Computed values

Q: What does r2SCAN+rVV10 give for one Ir atom on free-standing pristine monolayer 1T-TiS2 (where it lands) (remark: the spin state depends on the k-mesh)?
A: The site-projected moment of Ir (Hirshfeld scheme) is 0.00 μB and the total spin moment of the cell is 0 μB.